bare (0001)-oriented ruthenium surface, Mo atom (in Cl4Mo; bonded to 4 Cl, and to Ru of the surface) of the adsorbed product of the step MoCl5 → MoCl4* + Cl*, θ = 0.99 nm⁻² by r²SCAN+rVV10 (remark: the product may have lower forms) → length of the shortest molybdenum–chlorine bond 2.43 angstrom, distance from Mo to its farthest bonded Cl neighbor 2.47 angstrom, distance from adsorbate Mo to the bonded surface Ru atom 2.18 angstrom, Δz above the uppermost heavy atom of the adsorbate-free surface 2.2 angstrom
clean (0001) face of Al2O3 in the alpha phase, Mo atom (in Cl4Mo; bonded to 4 Cl, and to 3 O of the surface) of the adsorbed product of the step MoCl5 → MoCl4* + Cl*, θ = 0.73 nm⁻² by r²SCAN+rVV10 (remark: the product may have lower forms) → length of the shortest molybdenum–chlorine bond 2.31 angstrom, distance from Mo to its farthest bonded Cl neighbor 2.63 angstrom, distance from Mo to the nearest surface O atom 1.87 angstrom, longest Mo–O bond length to the surface 2.19 angstrom, Δz above the uppermost heavy atom of the adsorbate-free surface 1.4 angstrom